Computed values

formula & symmetry & case & method & remark & result \\
\hline
triclinic MoMn4B5 & P-1, #2 & - & DFT-r2SCAN & - & total magnetic moment per atom 0.95 Bohr magnetons per atom \\
double perovskite calcium orthotellurate & - & - & DFT-r2SCAN & - & total magnetic moment per atom 0.00 Bohr magnetons per atom \\
orthorhombic SrPdZrSe3 & Cmcm, #63 & start: HSE06 & GW (G0W0@HSE06) & - & calculated energy band gap 0.30 eV \\
hexagonal ZrTi5Al3 & P-6m2, #187 & - & DFT-r2SCAN & the magnetic order is undecided & maximum local moment m_max 0.27 μ_B; magnetization 0.00 T; unsigned degree of spin polarisation at E_F 0.0 %; magnetic energy difference ΔE = E_other − E_FM (lowest-energy other order) -1 meV per magnetic atom \\
rhombohedral CaGe2P2 & R-3m, #166 & - & DFT-r2SCAN & - & calculated density 3.96 g/cc; formation energy ΔE_cp relative to the most competing phases 98 meV per atom; energy of cohesion 3.81 eV atom⁻¹; density of states at the Fermi level 0.07 per eV per atom \\
orthorhombic Tl5Zn2F13 & Cmmm, #65 & - & DFT-r2SCAN & - & V/N 14.7 A^3/atom \\
cubic Ba2NiRhO6 & Fm-3m, #225 & - & r2SCAN+U & - & calculated density 6.84 g/cc; formation energy ΔE_cp relative to the most competing phases 17 meV per atom \\
trigonal LuHfN & P3m1, #156 & - & DFT-r2SCAN & - & ΔH_f -1.31 eV atom⁻¹ \\
hexagonal germania (GeO2) & P63mc, #186 & - & DFT-r2SCAN & - & total magnetic moment per atom 0.00 Bohr magnetons per atom \\
tetragonal Tl2CoFeTe4 & I-42m, #121 & - & DFT-HSE06 & - & calculated energy band gap 0.13 eV \\
cubic perovskite cesium strontium chloride & - & - & DFT-PBE & - & ΔH_f -2.34 eV atom⁻¹ \\
cubic PaNi & Fd-3m, #227 & - & DFT-r2SCAN & - & ΔH_f -0.15 eV atom⁻¹ \\